{"compound": "diamond cubic silicon", "space_group": "Fd-3m, #227", "system": "tungsten at a substitutional site, charge -1, spin 1/2, about D2d symmetry, nucleus: Si with 4 Si at 2.36 Å, 6.66 Å from the atom with the most spin, mean of 8 alike", "method": "PBEsol on HSE06 geometries", "remark": "the isotropic part lacks core polarization", "²⁹Si Fermi contact term [MHz]": 1.58, "anisotropic ²⁹Si hyperfine constant b (A∥ = a + 2b) [MHz]": 0.04}
{"compound": "interstitial hydrogen near the interface between amorphous HfO2 and the underlying amorphous Al2O3", "system": "2.7 Å into the amorphous HfO2 from interface 1, bonded to 1 O at charge +1, bonded to 2 Hf at charge -1", "method": "r2SCAN meta-GGA", "remark": "one site in one model; a metastable level in HSE06; includes a wider rearrangement of the stack; the H stays a proton, with its electrons on the stack's own atoms; its depth differs with its charge; the same calculation in HSE06 missed its lab check", "+1/0 CTL referenced to the VBM of amorphous HfO2 [eV]": 4.12}
{"compound": "the reaction cyclo[CH(SiI)CHCHCHCH]* → cyclo[CH(Si)CHCHCHCH]* + I* on Si-terminated ZrSi2(021) (axes c < a < b)", "method": "optB88-vdW//rev-vdW-DF2", "remark": "not checked against measurements", "reaction energy relative to isolated adsorbed species, without coadsorbate interactions [eV]": -0.88}
{"compound": "reaction AlH3(N(CH3)3)(g) + 1/2 [NiCl2]2(g) → NiAl(s) + N(CH3)3(g) + 1/2 H2(g) + 2 HCl(g)", "method": "RPBE//rev-vdW-DF2", "remark": "this method missed its lab check, putting depositions too far uphill", "ΔEel for the reaction [eV]": -2.11, "ΔG_rxn (200 °C, each gas at 1 bar) [eV]": -3.18, "ΔG_rxn (300 °C, each gas at 1 bar) [eV]": -3.39, "ΔG_rxn (400 °C, each gas at 1 bar) [eV]": -3.60}
{"compound": "gas-phase ligand exchange between TiBr4 and GeH4 to form TiHBr3 and GeH3Br", "method": "transition-state theory with Eckart tunneling on PW6B95-D3(BJ)//ωB97X-D3(BJ)", "remark": "not checked against measurements", "log₁₀[k∞(100 °C)/(cm³ molec⁻¹ s⁻¹)]": -31.0, "log₁₀[k∞(200 °C)/(cm³ molec⁻¹ s⁻¹)]": -27.1, "log₁₀[k∞(300 °C)/(cm³ molec⁻¹ s⁻¹)]": -24.5, "log₁₀[k∞(400 °C)/(cm³ molec⁻¹ s⁻¹)]": -22.7}
{"compound": "adsorbed HCHO on Mo(110) with preadsorbed I at 6.2 atoms/nm²", "system": "1.12 nm² cell", "method": "RPBE//rev-vdW-DF2", "remark": "the same calculation in rev-vdW-DF2 missed its lab check on clean surfaces", "binding energy to the surface (negative if bound) [eV]": -0.32, "E_ads − E_ads(clean surface), positive if weaker [eV]": 1.25}
{"compound": "a-Al2O3 (7.2 F/nm²)", "system": "surface Al atom (bonded to F and 4 O, and to C of the adsorbate; 1.8 Å below the adsorbate-free surface's top heavy atom) beside intact adsorbed CF2, coverage 0.90 per nm²", "method": "r2SCAN on r2SCAN+rVV10 geometries", "remark": "one small patch, and a learned potential made the glass; the surface is metastable, as it has a lower form; at best metastable, as a reacted form is lower", "Al Bader charge (ground state) [e]": 2.51, "Q_Bader of Al (final state, incl. core-hole charge) [e]": 2.94}
{"compound": "2-atom Re nanocluster on a bare rutile TiO2(110) support", "system": "unreacted with the surface", "method": "rev-vdW-DF2", "remark": "the same calculation in r2SCAN+rVV10 missed its lab check; the heaped form may be barely stable, or a saddle; depends on the slab's thickness", "heaped or upright minus flat-lying energy difference [eV]": 1.65}
{"compound": "H_fcc/Ru(0001) at θ_H = 1", "system": "C atom (in a molecule with no bond to the surface; bonded to 2 H, N and C; one of 2 alike) of intact adsorbed SiMe3(NEt2), coverage 0.99 per nm²", "method": "r2SCAN ΔSCF on r2SCAN+rVV10 geometries", "remark": "not checked against measurements; at best metastable, as a reacted form is lower", "core-level C 1s binding-energy shift (relative to C bonded to 2 H, N and C in gaseous SiMe3(NEt2), after adding the adsorbate-free surface's work function) [eV]": -1.32, "initial-state part of the C 1s shift (relative to C bonded to 2 H, N and C in gaseous SiMe3(NEt2), after adding the adsorbate-free surface's work function) [eV]": 0.47, "final-state (screening) part of the C 1s shift (relative to C bonded to 2 H, N and C in gaseous SiMe3(NEt2), after adding the adsorbate-free surface's work function) [eV]": -1.79}
{"compound": "clean (110) surface of InP", "system": "reaction Te(C2H5)2(g) → TeC2H5* + C2H5* (dissociative adsorption; TeC2H5 goes to the In atom and C2H5 to the P atom) at two bonded surface atoms (bare In and bare P), 1.47 nm² cell", "method": "rev-vdW-DF2//r2SCAN+rVV10", "remark": "not checked against measurements", "adsorption energy E_ads of the reactant (negative = exothermic) [eV]": -1.37, "E(product) − E(separated reactants) [eV]": -1.66}
{"compound": "initially bare GaAs(110), after adsorbing 11.8 H per nm²", "system": "reaction H(g) → H(surface), 1.35 nm² cell", "method": "RPBE//r2SCAN+rVV10", "remark": "r2SCAN+rVV10 missed its lab check on metals; a rebuilt layer, which a real surface needn't reach", "coverage-averaged reaction energy, 0 → this coverage [eV]": -2.18}
{"compound": "freestanding (011)-oriented HfO2 thin film 8 cation layers thick, cut from the ferroelectric orthorhombic Pca2_1 phase", "system": "polar axis c, with 1 × (F⁻ added on the positive face and H⁺ added on the negative face) per 37 Å² cell", "method": "r2SCAN+rVV10", "remark": "not checked against measurements; the bare film is only metastable; sensitive to the arrangement of H", "IP − IP_bare (each from the bulk valence band edge and averaged over both faces) [eV]": 1.11}
{"compound": "the reaction Si2H6* → 2 SiH3* on Ni-terminated δ-Ni2Si(100) (axes b < a < c) precovered with 5.7 Cl per nm²", "system": "1.05 nm² cell", "method": "RPBE//rev-vdW-DF2", "remark": "a lower path, on which other bonds change too, may exist; the clean surface was searched harder than the layer", "change in transition-state energy from the clean surface, with both energies relative to the gas [eV]": 2.20}
{"compound": "gas-phase ligand exchange between SnH2Cl2 and AlH3 to form SnH3Cl and AlH2Cl", "method": "PW6B95-D3(BJ)//ωB97X-D3(BJ)", "remark": "not checked against measurements", "298 K reaction enthalpy [kJ/mol]": -78.5}
{"compound": "bare Ta(110)", "system": "surface Ta atom (bonded to 10 Ta, and to 3 C and N of the adsorbate; 0.1 Å above the adsorbate-free surface's top heavy atom) beside intact adsorbed pyridine, coverage 0.81 per nm²", "method": "r2SCAN on r2SCAN+rVV10 geometries", "Ta Bader charge (ground state) [e]": 0.53, "Q_Bader of Ta (final state, incl. core-hole charge) [e]": -0.20}
{"compound": "bare Cu(111) slab", "system": "Ge atom (in GeH3; bonded to 3 H, and to 3 Cu of the surface) of the adsorbed product of the step GeH4 → GeH3* + H*, coverage 1.14 per nm²", "method": "PBEsol ΔSCF on r2SCAN+rVV10 geometries", "remark": "not checked against measurements; a 3p hole stands in for the 3d one; the product may have lower forms", "XPS chemical shift of Ge 3d5/2 vs. Ge bonded to 4 H in GeH4(g) (adsorbate-free surface work function added) [eV]": -2.57}